We ran r2SCAN+rVV10 on HfCl<sub>4</sub>/OH:4H-SiC(0001), with each top-layer Si bonded to a single OH (coverage 1.02 per nm², intact) (remark: an idealized termination) and found that its Q<sub>Bader</sub>(adsorbate), net is 0.02 e and its adsorption-induced vacuum level shift is 0.07 eV.
When a single Cu adatom on bare β-Si3N4(0001) is calculated with rev-vdW-DF2 (remark: the same calculation in r2SCAN+rVV10 missed its lab check on barriers; the surface is metastable, as it has a lower form), the activation energy for adatom hopping along the easiest direction is 0.552 eV.
When tetragonal (P42/nmc) HfO2 (stress-free) is calculated with LDA, the pseudocubic short-axis length is 5.003 Å, the intermediate pseudocubic lattice parameter is 5.003 Å and the longest cell edge in the pseudocubic setting is 5.102 Å.
We ran LDA on a stack of MoSe2, MoSe2 and WSe2 (bottom to top) in AbA BaB AbA stacking (sites lettered from the bottom, anions in capitals, strained to a common lattice) (remark: not checked against measurements) and found that its E<sub>v</sub> vs. top-surface vacuum level is -5.181 eV and its CBM vs. vacuum (top surface) is -4.240 eV.
We ran r2SCAN+rVV10 on rescaled PBEsol geometries on Ru (10-12) (P6<sub>3</sub>/mmc) (unreconstructed, terrace ending in a close pair of planes, vicinal to (10-11), lowest-energy edge termination in PBEsol, whose least coordinated atom is Ru with 7 neighbours) (remark: not checked against measurements) and found that its surface energy γ is 3.7 J/m^2.
When CH<sub>2</sub>CCHCC on the Al/Ni-terminated (110) surface of NiAl is calculated with rev-vdW-DF2 (remark: this method missed its lab check), the formation energy (reference species: CH<sub>4</sub>(g), H<sub>2</sub>(g)) is 6.88 eV.
We ran r2SCAN with half a core hole on an O atom (neighbours In at 2.09 Å (which has 5 O), In at 2.10 Å (5 O), In at 2.14 Å (5 O); 2.63 Å from the defect) at an O vacancy (charge +2; the missing O was bonded to 2 In and 2 Zn; nearest metals Zn at 2.2 Å, In at 2.4 Å, In at 2.4 Å, Ga at 3.0 Å and Zn at 3.5 Å) in amorphous InGaZnO4 (remark: such values missed their lab check; a learned potential made the glass; includes a lasting rearrangement of the glass) and found that its defect-induced shift of the same atom's O K-edge onset is -0.37 eV and its E<sub>centroid</sub>(with defect) − E<sub>centroid</sub>(without defect) for the same atom's O K-edge absorption is 0.11 eV.
When an F atom (in a molecule with no bond to the surface; bonded to C; one of 3 alike) of intact adsorbed CF3COOH on am-SiO<sub>2</sub> with a surface OH concentration of 4.1 per nm² (coverage 0.69 per nm²) is calculated with r2SCAN+rVV10 (remark: one small patch, and a learned potential made the glass; the surface is metastable, as it has a lower form), the d_F-C is 1.33 Å and the Δz above the uppermost heavy atom of the adsorbate-free surface is -1.2 Å.
When a near-interface Si dangling-bond defect (two Ge neighbors, one O neighbor) in HfO<sub>2</sub>/SiO<sub>2</sub>/strained Si<sub>0.75</sub>Ge<sub>0.25</sub>(001) (lattice-matched in plane to Si) (0.4 Å into the Si0.75Ge0.25 from interface 4, the lower (001) face of Si0.75Ge0.25 against SiO2, total charge 0, reaction: Si-H + NH3 → Si-NH2 + H2) is calculated with HSE06 + transition-state theory with a kT/h prefactor (remark: one path at one site in one model; the products have a lower arrangement; not checked against measurements), the log10 of the ZPE-corrected reverse rate constant in s⁻¹ at 125 °C is -3.8 and the log10 of the ZPE-corrected reverse rate constant in s⁻¹ at 400 °C is 3.3.
When cyclo[CH(SiH<sub>3</sub>)CHCHCHCH]* dissociation to cyclo[CH(SiH<sub>2</sub>)CHCHCHCH]* + H* over the Sc/Si-terminated (010) surface of ScSi (indexed with c < a < b) is calculated with harmonic transition-state theory on RPBE//rev-vdW-DF2 (remark: the program warned about an electronic state), the log10(k<sub>1</sub>/s⁻¹), forward step, T = 200 °C is 10.7, the log10(k<sub>1</sub>/s⁻¹), forward step, T = 300 °C is 11.2, the log10(k<sub>1</sub>/s⁻¹), forward step, T = 400 °C is 11.6, the base-10 logarithm of the per-site reverse rate constant in s⁻¹ at 300 °C and unit coverages is 8.9 and the log10 of the probability of reaction per surface impingement from the gas at 300 °C is -0.1.
We ran PBEsol + dilute-defect thermodynamics on Al3V (I4/mmm) (0.2 at.% excess V, D022 structure) (remark: the same calculation in r2SCAN missed its lab check on diffusion in compounds; a lower path may exist) and found that its Q<sub>eff</sub> (Al interstitial, ∥ c, 300 °C), formation plus migration is 6.30 eV and its Q<sub>eff</sub> (V interstitial, ∥ c, 300 °C), formation plus migration is 5.92 eV.
When Sc-doped wurtzite AlN with Sc on 8.33% of cation sites ((0001) film at -3% biaxial strain, one quasi-random Al44Sc4N48 cell) is calculated with r2SCAN+rVV10 (remark: not checked against measurements), the static relative permittivity ε<sub>r</sub> normal to c at constant strain is 7.83 and the ε<sub>zz</sub> (static, z ∥ c) at constant strain is 9.24.
When Cl diffusing interstitially in Cu (Fm-3m) is calculated with RPBE + harmonic transition-state theory on rescaled r2SCAN geometries and vibrations (remark: not checked against measurements; the small cell strains the interstitial, raising its energy; the small cell strains the saddle, raising its energy; most of the impurity would be trapped at vacancies, so a measured diffusivity would be lower), the log₁₀ D (D in m²/s) at 100 °C is -9.3, the log₁₀ D (D in m²/s) at 400 °C is -8.1, the log₁₀ D (D in m²/s) at 800 °C is -7.5, the apparent activation energy of the diffusion coefficient at 400 °C is 0.21 eV and the log10 of the diffusion pre-exponential factor D<sub>0</sub> (m²/s) at 400 °C is -6.5.
We ran HSE06-D3(BJ)//r2SCAN+rVV10 on the reaction Sb (second layer) + Si (top layer) → Sb (top layer) + Si (second layer) (direct exchange between the top two layers; the two bonded atoms swap places directly, with no adatom or vacancy to help) on clean Si(001)-2×1, strained by +1.5% in its plane (2.44 nm² cell) (remark: not checked against measurements; a bare dimer is flat rather than buckled in some state; its electronic state is in doubt; on this stretched face a flat dimer may be lower) and found that its activation barrier is 1.22 eV.
When the reaction Ru(tmm)(CO)3 → C7H5O3Ru* + H* (by C-H scission; Ru(tmm)(CO)3 = tricarbonyl(trimethylenemethane)ruthenium) at a full inhibitor layer of butanal (bound by butanal → C4H7O* + ½ H2; 4.0 per nm²), less one molecule per cell, on clean W(110) (1.48 nm² cell) is calculated with r2SCAN+rVV10 (remark: the inhibitors move aside, over an unknown barrier), the Bader partial charge on the reacting C atom in the transition-state structure is -0.58 e and the Bader partial charge on the reacting H atom in the transition-state structure is -0.13 e.
When the etch step (*Ge)(*GeH)(*Si)Si(OH) + H2O(g) → (*Ge)(*Si)Si(OH)2 + *GeH2 (H2O breaking the Si-Ge dimer bond) on dimer-reconstructed (100) face of Si<sub>0.5</sub>Ge<sub>0.5</sub> with OH bound to each dimer's silicon atom and H to its germanium partner, alternating sides along the row (at the Si that starts bonded to O at 1.66, Si at 2.36, Ge at 2.40 and Ge at 2.46 Å, whose 2.46 Å bond breaks, 1.22 nm² cell) is calculated with r2SCAN+rVV10 (remark: one random arrangement of the alloy), the ΔZPE‡ (relative to the adsorbed state) is -0.03 eV, the zero-point correction to the barrier measured from the separated reactants is 0.06 eV, the ZPE correction to the reactant adsorption energy is 0.08 eV and the ZPE correction to the reaction energy (separated reactants → product) is 0.01 eV.
When C incorporated on the Al sublattice in alpha-Al<sub>2</sub>O<sub>3</sub> (neutral, 1 unpaired electron, C relaxed off the site, 1e20 defects/cm³, averaged over directions) is calculated with PBEsol (partly with r2SCAN force constants) + T-matrix and Boltzmann transport (remark: the same calculation in r2SCAN missed its lab check; leaves out scattering by the defect's spin or reorientation), the lattice thermal conductivity suppression (1 − κ<sub>L</sub>/κ<sub>L</sub>,0) at 300 K is 16 % and the defect-induced thermal resistivity at 300 K is 5.2 m K/kW.
When Lu-doped wurtzite Al<sub>0.67</sub>Sc<sub>0.33</sub>N with Lu on 12.5% of cation sites (stress-free, one quasi-random Al26Sc16Lu6N48 cell, uniform polarization reversal through the layered hexagonal structure) is calculated with HSE06 on r2SCAN+rVV10 geometries, the computed bandgap energy (at the transition state) is 2.3 eV.
We ran optB86b-vdW on a bilayer of H-WSTe (Te-W-S from the bottom) on WSe2 sliding from AbA BcB to AbA CaC stacking (sites lettered from the bottom, anions in capitals, strained to a common lattice) (remark: not checked against measurements) and found that its lattice parameter is 3.320 Å, its change in the electrostatic potential step (top vacuum minus bottom vacuum) is 71.1 mV and its switchable 2D polarisation (half the magnitude of the change in vertical dipole per unit area) is 0.315 pC/m.
When Ni(111) + 19.2 S/nm² (adsorbed on the bare surface) (0.62 nm² cell) is calculated with r2SCAN+rVV10 (remark: a rebuilt layer, which a real surface needn't reach; from a provisional projection; its electronic state is in doubt), the mean ICOHP before the modification step for the back bonds to nickel that remain intact, at a lifted surface nickel atom bonded to 3 of the added sulfur atoms is -1.15 eV and the average ICOHP of the intact back bonds to Ni after modification, for a lifted surface Ni atom bonded to 3 added S is -0.64 eV.
When a stack of monoclinic ZrO2(010) between TiN(001) electrodes (interface 1) is calculated with HSE06 (remark: one small model of the interface; this method failed its lab check on electron barriers), the valence band offset between the electrode Fermi level and the oxide VBM is 4.64 eV.
We ran RPBE on Ge on Cu's site in theta-CuAl2 (I4/mcm) (remark: not checked against measurements) and found that its trace of the relaxation volume tensor is 8.4 Å³, its slope of the defect formation energy versus biaxial strain in the (001) plane (tensile positive) is -29 meV/% and its strain derivative of the defect formation energy under uniaxial tension along [100] is -9 meV/%.
When the gas-phase electron-impact dissociative ionization GeCl<sub>3</sub>(OSiH<sub>3</sub>) + e⁻ → SiH<sub>3</sub>O⁺ (rearranged) + GeCl<sub>3</sub> + 2e⁻ is calculated with r2SCAN-D4//ωB97X-D3(BJ) (remark: not checked against measurements), the thermochemical onset at 0 K is 10.44 eV.
We ran GGA-PBEsol on an isolated Cu adatom on Rh(111) under 1.5% biaxial compressive strain and found that its adatom–Rh bond length (shortest) at the lowest-barrier diffusion transition state is 2.40 Å, its height above the topmost atom of the clean surface at the saddle point of the lowest-barrier hop is 1.96 Å, its Bader charge at the saddle point of the lowest-barrier hop is 0.19 e and its magnitude of the adatom's Hirshfeld spin moment at the transition state of the lowest-barrier hop is 0.00 Bohr magnetons.